Computed values

- GaBaBO3F2 (P6_3/m, no. 176): PBEsol conduction-band effective mass 0.49 mₑ
- GeTi2O6 (C222), on the lattice of GeHf2O6: PBE conduction-band effective mass 1.37 mₑ
- Li2N2S3O3 (C2, no. 5), uniaxial ε_[100] = +2%, ε⊥ = 0: LDA conduction-band effective mass 1.19 mₑ
- ordered Sn0.5Si0.5O2 (F-43m, no. 216): rSCAN conduction-band effective mass 0.49 mₑ
- cubic double perovskite GaSr2SbO6, (110) biaxial strain, ε = +2%: PBE conduction-band effective mass 0.18 mₑ
- ordered Ge0.5Si0.5O2 (C222_1, no. 20), -1% strain applied along the [001] axis: GLLB-SC conduction-band effective mass 0.58 mₑ
- MgO (Fm-3m): PBE conduction-band effective mass 0.34 mₑ
- NbTaLi2O6 (R3, no. 146), uniaxial ε_[0001] = +3.6%, ε⊥ = 0: PBEsol conduction-band effective mass 1.29 mₑ